As4Cd4GeP4Si3 in P1 / PBE0 (remark: doubtful: it includes the strain energy of another functional's geometry) / energy of mixing from CdSiPAs and CdGePAs in the Cc structure 0.591 meV/atom